First-principles data

At the r2SCAN level, Mg3In2Sn6 in P-1, No. 2 shows a minimum Mg–Sn interatomic distance of 3.04 Å, a minimum Sn–Sn interatomic distance of 3.13 Å and a minimum In–Sn interatomic distance of 3.24 Å.

According to r2SCAN, SrLa2Sn2 in P4/mbm, No. 127 has a minimum Sn–Sn interatomic distance of 2.89 Å, a minimum Sr–Sn interatomic distance of 3.39 Å and a minimum La–Sn interatomic distance of 3.42 Å.

At the r2SCAN level, La4RhPt in C2/c shows a minimum La–Rh interatomic distance of 2.72 Å and a minimum La–Pt interatomic distance of 2.87 Å.

According to r2SCAN, Mg5Pt6In in Immm, No. 71 has a minimum Mg–Pt interatomic distance of 2.72 Å and a minimum Pt–In interatomic distance of 2.78 Å.

At the r2SCAN level, NiPtAu2 in P4mm, No. 99 shows a minimum Ni–Pt interatomic distance of 2.56 Å, a minimum Ni–Au interatomic distance of 2.68 Å and a minimum Au–Au interatomic distance of 2.82 Å.

According to r2SCAN+U, K2CdNp3O12 in P-1 has a minimum Np–O interatomic distance of 1.86 Å, a minimum Cd–O interatomic distance of 2.23 Å and a minimum K–O interatomic distance of 2.81 Å.

At the r2SCAN+rVV10 level, Rb2BaInAs2 in Pmc21 shows a minimum In–As interatomic distance of 2.67 Å, a minimum Ba–As interatomic distance of 3.36 Å and a minimum Rb–As interatomic distance of 3.44 Å.

According to r2SCAN, LaVNiP2 in I-4m2, No. 119 has a minimum Ni–P interatomic distance of 2.31 Å, a minimum V–P interatomic distance of 2.31 Å and a minimum La–P interatomic distance of 3.18 Å.

At the r2SCAN+rVV10 level, MnGeSe3 in R-3, No. 148 shows a minimum Ge–Se interatomic distance of 2.36 Å and a minimum Mn–Se interatomic distance of 2.63 Å.

At the r2SCAN level, NaCaGdF6 in P3, No. 143 shows a minimum Na–F interatomic distance of 2.29 Å, a minimum Gd–F interatomic distance of 2.31 Å and a minimum Ca–F interatomic distance of 2.37 Å.

According to r2SCAN, Ca4RhAu2 in R-3m has a minimum Ca–Rh interatomic distance of 3.00 Å and a minimum Ca–Au interatomic distance of 3.01 Å.

According to r2SCAN, Li4Y3USe8 in R-3m, No. 166 has a minimum Li–Se interatomic distance of 2.82 Å, a minimum Y–Se interatomic distance of 2.87 Å and a minimum U–Se interatomic distance of 2.93 Å.